Calculated properties

| Formula | Space group | Case | Theory | Remark | Result |
|---|---|---|---|---|---|
| C22H18CuN10O14S4 | P-1 | (001) facet, terminated by H (out of COH) over a half layer of C, H (out of NH), NH, a half layer of C, N (out of ON), H, H (out of OH) and H, from the bulk band edges | r2SCAN+rVV10 | - | ionization potential 6.23 eV |
| quartz (SiO2) | P3221 | nearest-neighbor Ga_{Si}–Na_{i} pair | r2SCAN | the host may rearrange around Ga_Si–Na_i(-2); Ga_Si–Na_i(-2) may not be converged; some electrons of Ga_Si–Na_i(-2) may be the host's own | metastable transition level above valence band (-1/-2) 3.50 eV |
| V4OF11 | P1 | (010) facet, terminated by 2 F over V2OF, from the bulk band edges | r2SCAN+U | - | ionization potential 7.55 eV |
| TiSc2CaO6 | R3 | H_{i} defect | r2SCAN with HSE06 band edges | - | unpaired electrons (charge +1) 0.00; unpaired electrons (charge 0) 1; unpaired electrons (charge -1) 0.00 |
| rock salt TiC | Fm-3m | (110) facet, terminated by a half layer of TiC over TiC | r2SCAN | - | tensile surface stress averaged over directions 1.0 N/m |
| 2H-MoS2 | P63/mmc | Cl on S's site next to P on S's site | r2SCAN | - | binding energy (positive if they attract) (Cl_S(+1) + P_S(-1) → Cl_S–P_S(0)) 0.47 eV; binding energy (positive if they attract) (Cl_S(0) + P_S(-1) → Cl_S–P_S(-1)) 0.03 eV |
| MgBi2O4 | C2/m | (001) facet, terminated by O over Bi | r2SCAN | - | tensile surface stress averaged over directions 0.4 N/m |
| MnPr2BaS5 | I4/mcm | (101) facet, terminated by Pr over S, from the bulk band edges | r2SCAN | 4f levels left out | electron affinity 2.77 eV |
| Si2N2O | Cmc21 | Al on Si's site next to C on N's site | HSE06 | - | metastable transition level above valence band (+1/0) 0.67 eV; metastable transition level below conduction band (+1/0) 5.94 eV |
| ordered Hf0.25Zr0.75Ru | R-3m | (0001) facet, terminated by a half layer of Zr over Ru, Zr, Ru and Hf | r2SCAN | - | tensile surface stress averaged over directions 2.0 N/m |
| Zr6O11 | Pmm2 | (100) facet, terminated by ZrO2 (out of Zr3O6) over Zr3O5, from the bulk band edges | r2SCAN | - | electron affinity 2.55 eV |
| tetragonal RuNb | - | (110) facet, terminated by RuNb over RuNb | r2SCAN | - | work function 4.32 eV |
| K4CdCl6 | R-3c | (10-11) surface, ending in K over Cl, from the bulk band edges | HSE06 | - | ionization potential 7.21 eV |
| RuMn2V3 | P4/mmm | (001) facet, terminated by a half layer of Ru over V | r2SCAN | - | surface energy 3.00 J/m² |
| monoclinic HfO2 | P21/c | nearest-neighbor C_{O}–Y_{Hf} pair | r2SCAN | C_O–Y_Hf(+5) has rearranged away from the named sites; C_O–Y_Hf(+5) may not be converged; the host may rearrange around C_O(+6); C_O(+6) may not be converged | binding energy (positive if they attract) (C_O(+6) + Y_Hf(-1) → C_O–Y_Hf(+5)) 1.50 eV |
| Cr2GaRbO8 | C2/m | Vac_{Cr} defect | r2SCAN with HSE06 band edges | - | unpaired electrons (charge +2) 0.00; unpaired electrons (charge +1) 1; unpaired electrons (charge 0) 0.00; unpaired electrons (charge -1) 1 |
| Cd8Te7Se | F-43m | Mn on Cd's site, site 16e at 0.13 0.13 0.13 | r2SCAN+rVV10 with HSE06 band edges | - | unpaired electrons (charge 0) 5 |
| CoSb3 | Im-3 | neutral Sb vacancy, Sb-rich | r2SCAN | - | unrelaxed formation energy 3.26 eV; change of net moment 1 μB |
| WSr3N4 | Pmn21 | N_{i} defect | r2SCAN with HSE06 band edges | - | zero phonon line (hole capture at charge -1) 1.85 eV; relaxation energy (hole capture at charge -1) 0.81 eV; mean phonon energy (hole capture at charge -1) 67 meV; lower bound on the Huang Rhys factor (hole capture at charge -1) 12.1; classical barrier to nonradiative capture (hole capture at charge -1) 0.34 eV; emission peak if radiative (hole capture at charge -1) 1.05 eV |
| Nb4NiS8 | P63/mmc | (10-11) facet, terminated by a half layer of S over Ni, 2 S, 2 S and 4 Nb and, on the other side, terminated by a half layer of S over 2 S and 4 Nb | r2SCAN | - | mean surface energy 0.98 J/m²; mean tensile surface stress averaged over directions 1.1 N/m |
| IrPtSr2O6 | C2/m | (31-1) facet, terminated by O over O, O and Sr | r2SCAN | - | tensile surface stress averaged over directions 0.8 N/m |
| CaPb2UO6 | P21/c | (10-1) surface, ending in O over O | r2SCAN | - | surface energy 0.60 J/m² |
| CrGeWO6 | P42nm | (110) facet, terminated by O (out of 3 O) over 2 O (out of 3 O) and Cr2Ge2W2O6 | r2SCAN+U | - | filled surface states above valence top 0.97 eV; empty surface states below conduction bottom 0.20 eV; tensile surface stress averaged over directions 1.0 N/m |
| Tl2TeF | C2/m | - | r2SCAN+rVV10 | - | volume 28.9 Å³ per atom |
| Al2Si2O7 | C2/c | Vac_{Si} defect | r2SCAN with HSE06 band edges | further charges may be stable | zero phonon line (hole capture at charge -3) 3.89 eV; relaxation energy (hole capture at charge -3) 1.00 eV; mean phonon energy (hole capture at charge -3) 71 meV; lower bound on the Huang Rhys factor (hole capture at charge -3) 14.0; classical barrier to nonradiative capture (hole capture at charge -3) 2.09 eV; emission peak if radiative (hole capture at charge -3) 2.89 eV |
| TmWO4Cl | P-1 | (110) surface, ending in O over Cl and W, from the bulk band edges | HSE06 | 4f levels left out | electron affinity 4.44 eV |
| Cu3AsSe4 | I-42m | silicon dissolved at low concentration | r2SCAN | it replaces As | heat of solution at saturation -0.09 eV; change of volume -8.6 Å³ per solute atom |
| LaPd0.25Ni0.75Ge2 | Cmcm | random alloy | r2SCAN | - | volume 19.8 Å³ per atom |
| TaNb2B6 | P6/mmm | (10-13) surface, ending in 3 B over TaNb2 | r2SCAN | - | work function 4.35 eV |
| MnCN2 | R-3m | (11-20) facet, terminated by MnCN2 over MnCN2, from the bulk band edges | HSE06 | - | electron affinity 1.81 eV |
| MgBaF4 | Cmc21 | (010) facet, terminated by F over F and Ba, from the bulk band edges | HSE06 | - | electron affinity 0.58 eV |
| TiBa2S4 | Pnma | La_{Ba} defect, Wyckoff position 4c at (0.02, 0.25, 0.17) | HSE06 | further charges may be stable | transition level above valence band (+1/0) 2.61 eV; transition level below conduction band (+1/0) 0.35 eV |